Computed values

With MACE-MPA-0 (machine-learned potential), we obtain for Li2TaNbO6 (space group Imm2) an atomic volume of 12.9 Å³ per atom.

Calculations on Ba2SnPbO6 (space group C2/m) ([100] axis strained uniaxially by +1%) with MACE-MPA-0 (machine-learned potential) (remark: without LO-TO splitting) yield a highest optical phonon frequency at Γ of 632 cm⁻¹.

Calculations on Sc6As3Te2Se (space group C2/m) with PBEsol yield an atomic volume of 21.3 Å³ per atom.

With B3LYP, we obtain for Sr3HgF8 (space group Pm-3m) (remark: doubtful: it includes the strain energy of another functional's geometry) a SrF2–HgF2 mixing energy (Fm-3m endmembers as reference) of 5.318 meV/atom.

With SevenNet-l3i5 (machine-learned potential), we obtain for LaLuAg2Cu2Zn6 (space group Imm2) a frequency of the lowest Γ-point optical mode (negative values denote imaginary frequencies) of 40.62 cm⁻¹.

Calculations on ZrNbVN3 (space group Cm) with r²SCAN+SOC yield a density of states within about 0.2 eV of the Fermi energy of 0.535 states/eV per atom.

Calculations on LaAu2Pt3 (space group Cmmm) with HSE06 yield a calculated band gap of 0.00 eV.

With HSE12, we obtain for HfNi6Ge (space group P-6m2) an atomic volume of 11.8 Å³ per atom.

Calculations on Cs3AgAuI (space group I4/mmm) with PBEsol yield an enthalpy of formation of -0.55 eV/atom.

With r2SCAN, we obtain for RuGa2 (space group Fddd) (at 3 GPa) a calculated band gap of 0.28 eV. Measurements on RuGa2 (Fddd) at ambient pressure find a band gap of 0.42 eV.

Calculations on ordered Hf0.5Zr0.5O2 (space group P2/c) with PET-OMat-S (machine-learned potential) yield a directionally averaged lattice thermal conductivity κ_L at 300 K of 11.39 W/(m K) and a directionally averaged lattice thermal conductivity at 300 K without isotope scattering of 11.45 W/(m K).

Calculations on As3GaN4 (space group P-4m2) with LAK (remark: doubtful) yield a density of states within about 0.2 eV of the Fermi energy of 0.274 states/eV per atom.

Calculations on CaIn2SnO6 (space group R3) with r²SCAN+D3(BJ) yield an average high-frequency dielectric constant of 4.054, a n_∞ (orientational average) of 2.013 and a n_e − n_o of -0.047.

With PBEsol, we obtain for WRuNi2 (space group I4/mmm) (remark: without LO-TO splitting) a highest optical phonon frequency at Γ of 245 cm⁻¹.

With PBEsol, we obtain for CuSe2 (space group P63/mmc) a room-temperature resistivity of 34.6 μΩ cm.

Calculations on Ag2Zn4AlSi (space group P-6m2) with SevenNet-l3i5 (machine-learned potential) yield an enthalpy of formation of 0.16 eV/atom.